v2-sregTM gives AuBi (110) (space group Fm-3m) (d_slab = 10.3 Å) a work function of 4.49 eV.

HSE06 predicts that a neutral O vacancy (3-fold site) in a sheet of AgSeO3 (20-atom cell) (remark: doubtful) has a work function of 6.36 eV.

PBEsol predicts that the (11-20) surface of MgHf2C (space group R-3m) (9.8 Å film) has a work function of 3.38 eV.

PBEsol gives FrK2CrO4 (100) (space group I-42m) (d_slab = 12.7 Å) a work function of 2.43 eV.

r²SCAN predicts that RuCo4Ni (110) (space group Amm2) (d_slab = 6.4 Å) has a work function of 4.51 eV.

r²SCAN gives WRhPt (100) (space group I4mm) (d_slab = 4.1 Å) a work function of 4.61 eV.

PBEsol gives Nb2WMo3 (010) (space group Cmmm) (d_slab = 13.5 Å) a work function of 4.57 eV.

r2SCAN+SOC predicts that Sc2AuAl3 (10-10) (space group P63/mmc) (d_slab = 13.9 Å) has a work function of 3.61 eV.